First-principles data

rhombohedral TbCoSc6I12 (space group R-3) by HSE06 (remark: 4f levels left out) => theoretical minimum direct band gap 1.08 eV, theoretical fundamental gap including spin–orbit effects 1.02 eV
triclinic Ag5Se3 (space group P-1) by r2SCAN => mass density 7.46 g/cm^3, formation energy with respect to competing phases 45 meV/atom, cohesive energy 2.82 eV/atom, total DOS at the Fermi energy 0.31 per eV per atom
monoclinic Y2GaSn (space group P2_1/m) by r²SCAN+rVV10 => volume 25.4 Å^3/atom
(10-11) trigonal Ba3Si6O12N2 surface (space group P-3) by r2SCAN => surface energy γ 1.16 J m⁻²
monoclinic Cu2ZnSiSe2S2 (space group C2), Ni_Cu defect by the study of a defect (r²SCAN, against HSE06's band edges) => E_form (mid-gap Fermi level, growth conditions favoring the defect) 1.07 eV
Ca2Zn6Al (space group R-3m) by r²SCAN+rVV10 => volume 17.8 Å^3/atom
orthorhombic ordered MgSe0.8S0.2 (space group Cmc2_1) by HSEsol => ΔHf -1.44 eV/atom
triclinic Bi24VSb7Te48 (space group P1) by r²SCAN+rVV10 => bulk modulus K 25 GPa